Calculated properties

C54 TiSi2 (011) twin boundary with interstitial nitrogen, 0.88 solute atoms per nm², with a the shortest axis and c the longest / RPBE (remark: not checked against measurements) / segregation energy at the most favourable site relative to the corresponding bulk TiSi2 site, negative if bound: -0.27 eV